Calculated properties

Calculations on TaRh₂B [Pnma, No. 62] with DFT-r2SCAN yield an E_form of -0.6 eV per atom.

With DFT-r2SCAN, we obtain for Nb4CuSiSb2 [I4/mcm] an E_form of -0.4 eV per atom.

Calculations on RbTa₂AsS₂ [P6₃/mmc, No. 194] with r2SCAN+rVV10 yield an E_form of -1.1 eV per atom.

With DFT-r2SCAN, we obtain for Ac₃Ir₇B₂ [R3̄m, No. 166] an E_form of -0.6 eV per atom.